Compound	System	Method	Remark	Removal energy at the easiest site found, with any ligands taken from the surface [eV]
Ge(111), with one Cl on each top Ge atom, after adsorbing 1.6 Cl per nm²	removal of one surface atom as GeCl4(g), 1.25 nm² cell	HSE06//r²SCAN+rVV10	not checked against measurements; a rebuilt layer, which a real surface needn't reach; an upper bound	0.80
GaN(10-10) with NH2 singly capping each uppermost Ga and H singly capping each uppermost N, 6.1 NH2 per nm² of which are substituted by F	removal of one surface atom as GaF3(g), cell area 0.99 nm²	HSE06//r²SCAN+rVV10	not checked against measurements; an upper bound	6.50
4H-SiC(11-20) with 0.9 HBr nm⁻² adsorbed on the initially clean surface	removal of one surface atom as SiBr(g), cell area 1.07 nm²	rev-vdW-DF2//r²SCAN+rVV10	not checked against measurements; an upper bound	8.16